* hexagonal Al3Nb3C5 (space group P63/mmc), at 5 GPa: vdW-DF-C09 electronic density of states near the Fermi level (within about 0.4 eV) 0.290 states/eV per atom